Simulation summary

r²SCAN run on InPd3 (Pm-3m, no. 221) finished: unit-cell parameter a = 3.999 Å, mass per unit volume = 11.27 g/cm3, average nearest-neighbour interatomic distance = 2.828 Å, minimum nearest-neighbour distance = 2.828 Å
r²SCAN run on CaPd4Ga2Al (R-3m) finished: density of states within about 0.2 eV of the Fermi energy = 0.374 states/eV per atom